DFT results

r2SCAN run on tetragonal TaVO4 (tantalum vanadium oxide) in I4_1md finished: density = 7.42 g/cm³, cohesive energy = 6.94 eV/atom
r2SCAN+U run on trigonal Al2WO6 (aluminum tungsten oxide) in P-31m finished: density = 6.62 g/cm³, energy above competing phases = 27 meV/atom
r2SCAN run on orthorhombic Y3CoO6 (yttrium cobalt oxide) in Cmc2_1 finished: density = 5.29 g/cm³, energy above competing phases = 46 meV/atom, cohesive energy = 6.61 eV/atom
r2SCAN run on rhombohedral Mg2Ti5C3 (magnesium titanium carbide) in R-3m finished: density = 3.73 g/cm³, energy above competing phases = 31 meV/atom, cohesive energy = 5.61 eV/atom, states at Fermi level = 0.48 per eV per atom
r2SCAN+rVV10 run on tetragonal Sr6Bi3O2 (strontium bismuth oxide) in I4/mmm finished: density = 5.83 g/cm³, energy above competing phases = 71 meV/atom, cohesive energy = 4.05 eV/atom, states at Fermi level = 0.47 per eV per atom
r2SCAN run on monoclinic PdV2O6 (palladium vanadium oxide) in C2/c finished: density = 4.02 g/cm³, energy above competing phases = 12 meV/atom, cohesive energy = 5.41 eV/atom
r2SCAN run on rhombohedral MgCdTe2 (magnesium cadmium telluride) in R3m finished: density = 4.71 g/cm³, energy above competing phases = 2 meV/atom, cohesive energy = 2.64 eV/atom
r2SCAN run on tetragonal Pt-Cu-In compound PtCuIn4 in P4/mmm finished: density = 9.29 g/cm³, energy above competing phases = 0 meV/atom, cohesive energy = 3.54 eV/atom, states at Fermi level = 0.34 per eV per atom
r2SCAN run on Ce2Ga3Sn3 in Pmmm finished: density = 7.46 g/cm³, energy above competing phases = 42 meV/atom, cohesive energy = 3.81 eV/atom, states at Fermi level = 0.72 per eV per atom
r2SCAN run on Rh in Fm-3m, no spin finished: density = 12.46 g/cm³, cohesive energy = 5.44 eV/atom, states at Fermi level = 1.244 per eV per atom [lab value: Rh (Fm-3m): density 12.41 g/cm³ (wrought metal), cohesive energy 133 kcal/mol (300 K, heat of atomization)]
r2SCAN+rVV10 run on LiScZn17 in R3m finished: density = 6.87 g/cm³, energy above competing phases = 22 meV/atom, cohesive energy = 1.94 eV/atom, states at Fermi level = 0.26 per eV per atom
r2SCAN run on monoclinic Y-Pd-In compound YPd2In2 in P2_1/m finished: density = 8.29 g/cm³, energy above competing phases = 34 meV/atom, cohesive energy = 4.17 eV/atom, states at Fermi level = 0.35 per eV per atom
r2SCAN run on cubic Ca-Rh compound Ca2Rh in Fm-3m finished: density = 3.74 g/cm³, energy above competing phases = 118 meV/atom, cohesive energy = 3.43 eV/atom, states at Fermi level = 0.85 per eV per atom
r2SCAN run on orthorhombic Ag4Bi2O5 (silver bismuth oxide) in Pnna finished: density = 8.48 g/cm³, energy above competing phases = 6 meV/atom, cohesive energy = 3.42 eV/atom
r2SCAN run on L12 Pd3Sn in Pm-3m finished: density = 11.35 g/cm³, energy above competing phases = -41 meV/atom, cohesive energy = 4.39 eV/atom, states at Fermi level = 0.21 per eV per atom
HSE06 run on trigonal SmCuS2 (samarium copper sulfide) in P3m1 finished: density = 5.36 g/cm³, energy above competing phases = 41 meV/atom